DFT results

SevenNet-0 (machine-learned potential) run on Mg3ZnO4 (Pmmm) finished: ΔE_f = -2.39 eV atom⁻¹
SevenNet-0 (machine-learned potential) run on Pt2PdZrSc2 (C2/c, No. 15), (001)-plane biaxial strain: +2% finished: V/N = 19.7 Å³/atom
HISS run on YVOSe2 (C2/m) (remark: doubtful) finished: calculated E_g = 0.95 eV
HSE06 hybrid DFT run on CaGeTe2 (R-3m, No. 166) (remark: doubtful: it includes the strain energy of another functional's geometry) finished: ΔE_f = -0.86 eV atom⁻¹
HSE06 hybrid DFT run on NiPd (Pm-3m, No. 221) (remark: without LO-TO splitting) finished: highest phonon wavenumber at q = 0 (without LO–TO splitting) = 231 cm⁻¹
MACE-MPA-0+D3(BJ) (machine-learned potential) run on tetradymite-type Te2Bi2Se (R-3m, No. 166) finished: V/N = 32.1 Å³/atom
r2SCAN meta-GGA run on Sn2Cd4SeTe5 (P3m1, No. 156), lattice parameters set to Pb4Sn2SeTe5 values finished: mean nearest-neighbor separation = 2.890 Å, mean Cd-site bond distance (CN = 6) = 3.244 Å
GGA-PBEsol run on CsTlY2Se4 (P-6m2) finished: elastic modulus C13 = 26.57 GPa, elastic modulus C33 = 78.06 GPa, elastic modulus C44 = 24.59 GPa, ν_H = 0.263, longitudinal sound velocity v_l (polycrystalline) = 3.519 km s⁻¹, polycrystalline transverse sound velocity = 1.995 km s⁻¹
r2SCAN+D4 run on Zn6S4SeTe (P3m1, No. 156) finished: CBM effective mass = 0.17 m_0
SCAN run on Mo5Ta (C2/m, No. 12) finished: density of electronic states g(E) within roughly 0.2 eV on either side of the Fermi level = 0.469 states/eV per atom
GGA-PBEsol run on rocksalt yttrium monophosphide (Fm-3m, No. 225) finished: ν_H = 0.221, longitudinal sound velocity v_l (polycrystalline) = 6.215 km s⁻¹, polycrystalline transverse sound velocity = 3.719 km s⁻¹, elastic-constant Debye temperature T_D = 437.4 K
DFT-LDA run on Cs2NaAsBr2Cl4 (I4/mmm) finished: incompressibility = 27 GPa
HSE06 hybrid DFT run on AlGaTi (P-6m2, No. 187), lattice parameters set to ScGaAl values finished: calculated E_g = 0.00 eV
HSE06 hybrid DFT run on CoPt3O6 (Cmmm), at 8 GPa (remark: not the ground state) finished: V/N = 10.7 Å³/atom
r2SCAN meta-GGA run on Cd4GeS5 (I4/mmm, No. 139) finished: V/N = 20.2 Å³/atom
GGA-PBEsol run on Sc3AgIr2 (P-3m1) finished: ΔE_f = -0.78 eV atom⁻¹
GGA-PBEsol run on CuAu3 (Pm-3m, No. 221), (110)-plane biaxial strain: -2% (remark: without LO-TO splitting) finished: highest phonon wavenumber at q = 0 (without LO–TO splitting) = 181 cm⁻¹
GGA-PBEsol run on HfSr2S4 (Pbam, No. 55), uniaxially strained by +0.5% along [010] finished: minimum optical phonon frequency ω_min at the Γ point (imaginary modes negative) = 21.41 cm⁻¹, average ε_∞ = 6.252, orientationally averaged refractive index in the long-wavelength limit = 2.500
SevenNet-0+D3(BJ) (machine-learned potential) run on ZnSb2Te (R3m, No. 160) finished: ΔE_f = -0.08 eV atom⁻¹
r2SCAN meta-GGA run on pentacopper silicide (P-62m, No. 189), uniaxially strained by -1% along [11-20] (remark: without LO-TO splitting) finished: highest phonon wavenumber at q = 0 (without LO–TO splitting) = 297 cm⁻¹
SevenNet-0 (machine-learned potential) run on NaTaF6 (P42/mcm) finished: ΔE_f = -3.18 eV atom⁻¹
rSCAN run on AlTa (Cmmm, No. 65) finished: density of electronic states g(E) within roughly 0.2 eV on either side of the Fermi level = 0.367 states/eV per atom, average band velocity magnitude at E_F = 6.179 10⁵ m/s
r2SCAN meta-GGA run on Cd5BeS4Se2 (Pmm2) (remark: without LO-TO splitting) finished: highest phonon wavenumber at q = 0 (without LO–TO splitting) = 500 cm⁻¹
HSE06 hybrid DFT run on Ta3Ru4Cu (Pmmm), +3% uniaxial strain along [001] finished: V/N = 15.2 Å³/atom